Calculated properties

LaOs2Ge2 (I4/mmm)
functional: DFT-PBEsol
minimum optical phonon frequency ω_min at the Γ point (imaginary modes negative): 89.48 cm^-1

SrCaTi2N4 (P4mm)
functional: MACE-MPA-0+D3(BJ) (machine-learned potential)
minimum optical phonon frequency ω_min at the Γ point (imaginary modes negative): 100.0 cm^-1

molybdenum phosphide (MoP) (P6_3/mmc), (0001) biaxial strain, ε = -2%
functional: DFT-r2SCAN
minimum optical phonon frequency ω_min at the Γ point (imaginary modes negative): 170.8 cm^-1

C22H12N2O2S (P-1), under 4 GPa pressure
functional: rVV10
minimum optical phonon frequency ω_min at the Γ point (imaginary modes negative): 52.62 cm^-1